{"compound": "Ge", "system": "V_Ge–B_Ge center, net spin 1 μB at charge 0 and 0 μB at charge -1", "method": "HISS + one-dimensional multiphonon theory with HSE06 coupling", "remark": "the spin is unsure; a lower electronic state was found; the pair isn't bound at some charges; from an extrapolated curve; near or past the s-wave limit, so it only shows fast capture; such values missed their lab check badly, and real capture can be far faster", "direct multiphonon capture cross-section at 300 K (hole capture at charge -1) [cm²]": 7.3e-14}